compound, space group, theory, result, experiment
rh-In2O3, -, r2SCAN, effective mass of electrons in the (001) plane 0.20 mₑ; electron effective mass along the c axis 0.20 mₑ, In2O3 (Ia-3): electron mass = 0.3 m_e (density-of-states)
F6IrKTl, "P-31c, no. 163", r2SCAN, effective mass of electrons in the (001) plane 41 mₑ, -
Na2MnThSe4, P2/m, r2SCAN+rVV10, electron effective mass along [101] 0.58 mₑ; conduction-band effective mass along b 0.61 mₑ; electron effective mass along an axis tilted 2 degrees from [10−1] 6.0 mₑ, -
C11H10O2, P21, r2SCAN+rVV10, electron effective mass along [101] 1.2 mₑ; conduction-band effective mass along b 3.2 mₑ, -